First-principles data

Ba3 Cl1 In1 Se4 [I4/mcm, no. 140], (2 1 1)-oriented surface by r²SCAN -> surface energy γ 0.46 J/m^2
Br1 In5 Se5 [Pmn2₁, no. 31], (0 1 1)-oriented surface by r²SCAN -> surface energy γ 0.27 J/m^2